First-principles data

a FeSi-type ruthenium monosilicide(001) slab (space group No. 198) (t_film = 7.0 Å) was studied in SevenNet-l3i5 (machine-learned potential), where its specific surface energy equals 1.8 J m⁻².
a Ga2Al2N3As(010) slab (space group No. 8) (t_film = 6.8 Å) was studied in PBE, where its specific surface energy equals 0.5 J m⁻².
Within r²SCAN, a HfFeGe(10-10) slab (space group No. 189) (t_film = 11.2 Å) (remark: doubtful: it includes the strain energy of another functional's geometry) is found to have a specific surface energy of 2.1 J m⁻².
a CuPt-ordered AlGaAs2(11-20) slab (t_film = 12.2 Å) was studied in WC (remark: doubtful: it includes the strain energy of another functional's geometry), where its specific surface energy equals 0.8 J m⁻².
an In3Ga2As5(010) slab (space group No. 8) (t_film = 8.5 Å) was studied in PET-OMAD-S (machine-learned potential), where its specific surface energy equals 0.5 J m⁻².
Within PBEsol, an orthorhombic tungsten diphosphide(010) slab (t_film = 5.6 Å) is found to have a specific surface energy of 1.6 J m⁻².
Within r²SCAN, an IrCoGeSi(001) slab (space group No. 4) (t_film = 4.7 Å) is found to have a specific surface energy of 1.4 J m⁻².
a Ga2AlPAs2(100) slab (space group No. 119) (t_film = 7.9 Å) was studied in PET-OMAD-S (machine-learned potential), where its specific surface energy equals 0.7 J m⁻².
Within LDA, a Nb2RuPt(110) slab (space group No. 123) (t_film = 4.0 Å) (remark: doubtful: it includes the strain energy of another functional's geometry) is found to have a specific surface energy of 2.9 J m⁻².
Within PW91, the (10-10) face of CsC8 (cesium graphite) (space group No. 191) (t_film = 17.2 Å) (remark: doubtful: it includes the strain energy of another functional's geometry) is found to have a specific surface energy of 2.3 J m⁻².
a rutile-type silica(001) slab (t_film = 9.4 Å) was studied in PBEsol, where its specific surface energy equals 2.9 J m⁻². Experiment gives SiO2 (amorphous) a mean surface energy of 0.27 J/m² (surface enthalpy).
Within PBEsol, a Na2LiSbO4(11-20) slab (space group No. 187) (t_film = 3.6 Å) is found to have a specific surface energy of 0.3 J m⁻².
a WGeSi(010) slab (space group No. 8) (t_film = 4.6 Å) was studied in PET-OMat-S (machine-learned potential), where its specific surface energy equals 1.7 J m⁻².
The (010) surface of IrAl3 (space group C2/m) (8.7 Å film) was studied in PBEsol, where its specific surface energy equals 1.7 J m⁻².
a Li3YBi2(10-10) slab (space group No. 164) (t_film = 8.1 Å) was studied in PBE, where its specific surface energy equals 0.8 J m⁻².
a Cu3Au-type TaIr3(111) slab (t_film = 4.5 Å) was studied in r²SCAN (remark: doubtful: it includes the strain energy of another functional's geometry), where its specific surface energy equals 2.7 J m⁻².